DFT results

## Ga4Te2SeS (P3m1)
PBE+D3(BJ) results
formation energy: -0.44 eV per atom